crystal & space group & system & functional & remark & result & experiment \\
\hline
Fe3Al2Si3 & No. 2 & As substitutional on Si (11-fold site), substitution level 1/12 & DFT-PBEsol & - & lattice parameter a 4.576 angstrom; lattice parameter b 6.292 angstrom; unit cell dimension c 7.424 angstrom; ⟨d_NN⟩ (dopant site, 11-fold coordination) 2.549 angstrom; ΔV_atom/V_atom 0.986 % & - \\
NaPt3B & P6/mmm & Pd substituting for Pt, 1 in 18 & DFT-r2SCAN & - & lattice parameter a 5.559 angstrom; unit cell dimension c 5.521 angstrom; ⟨d_NN⟩ (dopant site, 2-fold coordination) 2.180 angstrom; ΔV_atom/V_atom -0.001 % & - \\
rock-salt ScAs & Fm-3m & - & DFT-r2SCAN & - & lattice parameter a 5.482 angstrom & a = 5.487 Å (NaCl type) \\
TiN & No. 139 & - & DFT-PBE & - & lattice parameter a 3.006 angstrom; unit cell dimension c 4.247 angstrom; crystal density 5.357 g cm⁻³; average nearest-neighbour interatomic distance 2.123 angstrom; mean bond length at the Ti site for 6-fold coordination 2.125 angstrom & TiN (cubic, Fm-3m): density = 5.44 g/cm³ (theoretical density) \\
ZrTiS4 & No. 18 & - & DFT-PBE & - & lattice parameter a 5.639 angstrom; lattice parameter b 6.235 angstrom; unit cell dimension c 7.216 angstrom; crystal density 3.499 g cm⁻³; average nearest-neighbour interatomic distance 2.392 angstrom; mean bond length at the Zr site for 6-fold coordination 2.560 angstrom & - \\
ScBiO3 & R3c & - & DFT-PBEsol & - & lattice parameter a 5.718 angstrom; unit cell dimension c 14.31 angstrom & - \\
CaCu5-type GdCo5 & - & Y substitutional on Gd, substitution level 1/6 & DFT-PBEsol & not the ground state & lattice parameter a 4.841 angstrom; unit cell dimension c 3.908 angstrom; ⟨d_NN⟩ (dopant site, 18-fold coordination) 3.000 angstrom; ΔV_atom/V_atom -0.093 % & - \\
MnTe2 & No. 205 & - & DFT (LDA) & - & lattice parameter a 6.212 angstrom & - \\
tetragonal WSi2 & No. 139 & - & DFT-PBE & - & lattice parameter a 3.230 angstrom; unit cell dimension c 7.866 angstrom & a = 3.21 Å (MoSi2 type) \\
FeTeS & No. 31 & - & DFT-PBEsol & - & lattice parameter a 3.614 angstrom; lattice parameter b 4.773 angstrom; unit cell dimension c 5.776 angstrom; crystal density 7.184 g cm⁻³; average nearest-neighbour interatomic distance 2.332 angstrom; minimum nearest-neighbour distance 2.271 angstrom & - \\
SnGeSi2O8 & No. 12 & - & DFT-PBEsol & - & lattice parameter a 8.757 angstrom; lattice parameter b 5.760 angstrom; unit cell dimension c 4.409 angstrom & - \\
Cu2Cd3Sn3O8 & No. 5 & - & DFT-r2SCAN & - & lattice parameter a 7.902 angstrom; lattice parameter b 8.138 angstrom; unit cell dimension c 7.300 angstrom & - \\